According to r2SCAN+rVV10, SrCaTbBiO6 in P21 has a formation energy per atom of -2.73 eV/atom.